Computed values

Y4BiPdTe3 [R3m] by r²SCAN+rVV10 => net spin moment 0.00 Bohr magnetons per atom
tetragonal Nb8Re2O7 (niobium rhenium oxide) [#123] by r2SCAN => mean atomic volume 12.8 Å³ per atom
monoclinic OsAs4 (osmium arsenide) [#14] by r²SCAN+rVV10 => crystal density 8.70 g/cm³, energy above the convex hull of competing phases 80 meV per atom, cohesive energy 4.26 eV atom⁻¹
MgHfTe2Br2 [P-3m1] by r²SCAN+D4 => net spin moment 0.00 Bohr magnetons per atom
LiTl2ZnScTe4 [R3m] by r2SCAN => crystal density 6.31 g/cm³, cohesive energy 3.09 eV atom⁻¹
tetragonal La3MnON4 [#140] by r²SCAN+U => maximum local magnetic moment 1.60 μB, magnetization 0.00 T, energy advantage of parallel spin alignment over the best alternative arrangement -18 meV per magnetic atom
ScMgRuSb [F-43m] by r2SCAN => calculated minimum vertical gap between the valence and conduction bands 0.70 eV
rhombohedral YInN2 (yttrium indium nitride) [#166], temperature: 600, bands: hse06, carriers: holes, doping: 19 by strained cells' stresses (r²SCAN) => longitudinal elastic constant supplied to AMSET 293 GPa
(NO2)B2F7 [C2/c] by r²SCAN+rVV10 => mean atomic volume 11.9 Å³ per atom
monoclinic ordered FeGa2.5Al0.5 [#4] by r2SCAN => net spin moment 0.00 Bohr magnetons per atom
Ni3CdZn2Al12 [P4/mmm], (001) surface, no spin by PBEsol => E_vac − E_F 3.89 eV
Ca5Sm2Ir [R-3m] by r2SCAN => formation energy per atom -0.22 eV atom⁻¹